* ordered Ge₁.₅Si₁.₅N₄ (P6̄), neutral silicon vacancy defect (VSi), 28-atom cell: DFT (PBE) (remark: doubtful: the moment doesn't fit the electron count, so bands are partly filled on this k-mesh) calculated widest gap near the Fermi level 2.314 eV, calculated gap between filled and empty levels 0.000 eV
* InGaSeTe, neutral Ga-on-Te antisite in a sheet, 36-atom cell, from the pure elements: DFT (PBE) formation energy 2.06 eV